Computed values

At the r2SCAN level, a Ga atom (bonded to 4 O; 3.08 Å from the defect) at interstitial H (charge -1; as H on metal; nearest metals Ga at 1.7 Å, Zn at 1.8 Å, Ga at 2.2 Å, Zn at 3.0 Å and Ga at 3.1 Å) in amorphous Ga-Zn oxide (Ga:Zn = 2:1) (remark: not checked against measurements; a learned potential made the glass; usually not the lowest form at this charge; without the cell's charged background, about 0.2 eV higher per unit of positive charge; with the core hole its sign may differ) shows a Ga 1s XPS binding energy shift (initial-state approximation) referenced to the mean of all Ga sites in the defect-free film of -0.04 eV and an initial-state Ga 1s core-level shift (CLS) from the same atom's binding energy in the pristine structure of -0.15 eV.
According to r2SCAN, a Ga atom (bonded to 5 O; 3.61 Å from the defect) at interstitial H (charge -1; as a hydroxyl; nearest metals Ga at 2.5 Å, Zn at 2.5 Å, Ga at 2.6 Å, Ga at 2.7 Å and Ga at 2.9 Å) in amorphous oxide of Ga and Zn in the atomic ratio 5:1 (remark: not checked against measurements; a learned potential made the glass; metals trap two of the electrons; without the cell's charged background, about 0.2 eV higher per unit of positive charge; with the core hole its sign may differ) has a Ga 1s XPS binding energy shift (initial-state approximation) referenced to the mean of all Ga sites in the defect-free film of 0.09 eV and an initial-state Ga 1s core-level shift (CLS) from the same atom's binding energy in the pristine structure of -0.07 eV.
According to r2SCAN, a Ga atom (bonded to 4 O; 3.35 Å from the defect) at an O vacancy (charge +2; the missing O was bonded to 2 Ga and 1 Zn; nearest metals Ga at 1.8 Å, Zn at 2.5 Å, Ga at 2.6 Å, Ga at 2.7 Å and Ga at 3.4 Å) in amorphous oxide of Ga and Zn in the atomic ratio 1:1 (remark: not checked against measurements; a learned potential made the glass; includes a lasting rearrangement of the glass; without the cell's charged background, about 0.2 eV higher per unit of positive charge; with the core hole its sign may differ) has a Ga 1s XPS binding energy shift (initial-state approximation) referenced to the mean of all Ga sites in the defect-free film of 0.48 eV and an initial-state Ga 1s core-level shift (CLS) from the same atom's binding energy in the pristine structure of 0.30 eV.
According to r2SCAN, a Ga atom (with a share of the trapped electrons; neighbours O at 1.86, 1.89 and 1.91 Å; nearest metal Ga at 2.67 Å; 1.63 Å from the defect) at an O vacancy (charge 0; the missing O was bonded to 3 Ga; nearest metals Ga at 1.6 Å, Ga at 1.7 Å, Ga at 2.3 Å, Ga at 2.9 Å and Ga at 3.1 Å) in amorphous oxide of In and Ga in the atomic ratio 1:2 (remark: not checked against measurements; a learned potential made the glass; with the core hole its sign may differ) has a Ga 1s XPS binding energy shift (initial-state approximation) referenced to the mean of all Ga sites in the defect-free film of 0.20 eV and an initial-state Ga 1s core-level shift (CLS) from the same atom's binding energy in the pristine structure of 0.05 eV.